Calculated properties

Calculations on cubic RhMnTe (F-43m) with GGA-PBEsol yield a θ_D from elastic constants of 231.6 K.

With r²SCAN, we obtain for Sn5Si3 (P-4m2) a θ_D from elastic constants of 277.0 K.

With GGA-PBEsol, we obtain for monoclinic K2Se5 (dipotassium pentaselenide) (C2/m) a θ_D from elastic constants of 183.7 K.

Calculations on MgGa2GeN4 (Pmm2) with r²SCAN yield a θ_D from elastic constants of 626.5 K.

With PET-OMat-S (machine-learned potential), we obtain for orthorhombic Ga3InAsSb3 (Amm2) a θ_D from elastic constants of 237.3 K.

Calculations on monoclinic Al2Ca2SiGeO8F2 (C2) with GGA-PBEsol yield a θ_D from elastic constants of 632.4 K.

With GGA-PBEsol, we obtain for Mo4Cu3 (Fmmm) a θ_D from elastic constants of 320.1 K.

With GGA-PBEsol, we obtain for SrLi2Pd (Cmcm) a θ_D from elastic constants of 221.7 K.

With HSE, we obtain for trigonal ZrCuN2 (P3m1) a θ_D from elastic constants of 382.6 K.

With GGA-PBEsol, we obtain for RbKPb2As2 (P3m1) a θ_D from elastic constants of 156.2 K.

With r²SCAN, we obtain for LaC2 (C2/m) a θ_D from elastic constants of 341.7 K.

Calculations on Ca3CoO (Pm-3m) with GGA-PBEsol (remark: doubtful) yield a θ_D from elastic constants of 388.1 K.